Relaxed structures from a DFT study of the aqueous cleavage of the Sc-N bond of ScCl2(H2O)-NHSc(OH)2(H2O) (a cluster model of ScN) by OH⁻; 3 further explicit waters, hydrolysis

They can include metastable forms and fragments. Learned potentials proposed many of the starting structures.

The reactants' complex (2 Cl, 14 H, 1 N, 8 O and 2 Sc atoms, charge -1, singlet), relaxed in B3LYP-D4 in a continuum of water:
27
pbc="F F F"
O 0.372 -2.296 -0.441
Sc 1.179 -1.067 0.965
O 2.167 -1.661 2.586
O 2.737 -0.518 -0.238
N 0.384 0.959 0.811
Sc -0.457 1.635 -1.116
O 1.697 1.353 -1.68
Cl -0.779 2.13 -3.592
Cl -0.185 4.033 -0.501
O -0.77 -0.452 -1.827
O -2.359 1.514 -0.477
O -0.696 -1.524 2.143
O -2.877 -0.711 0.863
H -0.262 -2.98 -0.188
H -0.57 -0.566 -2.768
H 3.131 -1.604 2.638
H 3.581 -0.229 0.137
H 1.148 1.612 1.012
H 2.179 0.614 -1.16
H 1.887 1.215 -2.619
H -0.324 1.148 1.524
H -2.692 0.134 0.345
H -2.748 2.269 -0.013
H -0.742 -1.18 3.048
H -1.536 -1.222 1.686
H -0.343 -1.237 -1.331
H -3.121 -1.367 0.193

The products' complex (2 Cl, 14 H, 1 N, 8 O and 2 Sc atoms, charge -1, singlet), relaxed in B3LYP-D4 in a continuum of water:
27
pbc="F F F"
O 2.818 -0.53 0.773
Sc 1.802 0.52 -0.605
O 1.154 -1.132 -1.587
O 3.206 1.585 -1.49
N 0.611 1.459 1.102
Sc -2.651 -0.407 0.137
O -1.339 -1.548 -1.192
Cl -4.215 0.977 1.487
Cl -4.295 -2.18 -0.335
O -1.409 -0.72 1.651
O -2.182 1.155 -1.035
O 0.237 1.62 -1.747
O 0.892 -2.211 1.82
H 3.306 -0.106 1.493
H -1.691 -0.464 2.541
H 1.623 -1.96 -1.409
H 4.149 1.41 -1.371
H 0.127 2.332 0.88
H -1.482 -2.503 -1.256
H -0.333 -1.386 -1.342
H 1.18 1.635 1.934
H 0.062 -1.679 1.75
H -2.607 2.002 -0.835
H 0.288 1.531 -2.71
H -0.74 1.443 -1.493
H -0.112 0.774 1.374
H 1.6 -1.618 1.466

The products' complex (2 Cl, 14 H, 1 N, 8 O and 2 Sc atoms, charge -1, singlet), relaxed in B3LYP-D4 in a continuum of water:
27
pbc="F F F"
O 3.899 -0.53 0.386
Sc 1.941 -0.136 0.414
O 1.34 -1.352 -1.131
O 1.206 1.532 -0.508
N 2.481 1.29 2.214
Sc -2.641 -0.188 -0.863
O -1.154 -1.746 -1.222
Cl -4.069 1.638 0.097
Cl -4.121 -2.085 -0.178
O -1.647 -0.082 1.118
O -1.081 1.162 -1.533
O -3.304 -0.091 -2.725
O 0.663 -1.072 1.688
H 4.251 -1.163 -0.255
H -1.793 0.689 1.683
H 1.688 -1.227 -2.025
H 1.288 2.412 -0.116
H 1.666 1.774 2.598
H -1.321 -2.615 -0.828
H -0.126 -1.587 -1.195
H 3.152 2.017 1.951
H 0.803 -1.072 2.644
H -0.997 1.308 -2.486
H -0.148 1.33 -1.11
H -4.139 -0.502 -2.986
H 2.906 0.778 2.992
H -0.741 -0.483 1.373
